First-principles data

C15 TaV2 (space group Fd-3m), Hf substituting for Ta, 1 in 8 by revTPSS → DOS within ~0.4 eV of E_F 1.442 states/eV per atom
Cl1 S1 V1 (space group C2/m) by r²SCAN+D3(BJ) → average spacing between neighboring layers 5.904 Å